r2SCAN+rVV10 predicts that the 4H-SiC(000-1) surface with every top-layer C capped by one H, after 12.2 H per nm² are exchanged for Br (0.98 nm² supercell) (remark: a rebuilt layer, which a real surface needn't reach; from a provisional projection; on the hexagonally stacked one of this polytype's two terraces) has a bond-averaged Br-Si ICOHP for added Br atoms with Si coordination number 1 of -7.31 eV and an avg. Br-Si bond order from ICOBI, added Br on 1 Si of 0.96.
r2SCAN+rVV10 gives β-Si3N4(0001) (6.0 OH/nm², 6.0 NH/nm²) after Br substitution of 2.0 OH/nm² (1.50 nm² supercell) (remark: from a provisional projection; the starting surface has a lower form) a bond-averaged Br-Si ICOHP for added Br atoms with Si coordination number 1 of -6.49 eV and an avg. Br-Si bond order from ICOBI, added Br on 1 Si of 0.85.